clean Mo(110) surface, reaction MoCp2H2 → C10H11Mo* + H* (by C-H scission; MoCp2H2 = bis(cyclopentadienyl)dihydridomolybdenum) at a full inhibitor layer of acetylacetone (enol) (bound by Hacac → C5H7O2* + ½ H2; 3.3 per nm²), cell footprint 1.54 nm², gas pressure set to 10 Pa | transition-state theory on r2SCAN+rVV10 (remark: not checked against measurements; a higher saddle may lie on the way; a product has no bond to the surface, and might desorb; with estimated vibrations) | log10 of the net rate per site in s⁻¹, ignoring competing reactions (150 °C) -37.0 | log10 of the net rate per site in s⁻¹, ignoring competing reactions (250 °C) -30.1 | log10 of the net rate per site in s⁻¹, ignoring competing reactions (350 °C) -25.5
amorphous SiO2 with 4.1×10¹⁴ OH/cm², reaction C2H5O* → C2H4 + OH* at a full inhibitor layer of ethanol (bound by EtOH + OH* → C2H5O* + H2O; 3.4 per nm²), slab cell with a surface area of 1.45 nm² | transition-state theory on optB88-vdW//r2SCAN+rVV10 (remark: r2SCAN+rVV10 missed its lab check on layers' densities and losses; one patch of a glass that a learned potential made; the slab has a lower form; with estimated vibrations) | log10 of the net rate per site in s⁻¹, ignoring competing reactions (150 °C) -14.2 | log10 of the net rate per site in s⁻¹, ignoring competing reactions (250 °C) -9.0 | log10 of the net rate per site in s⁻¹, ignoring competing reactions (350 °C) -5.6 | log10 of the net rate per site in s⁻¹, ignoring competing reactions (450 °C) -3.0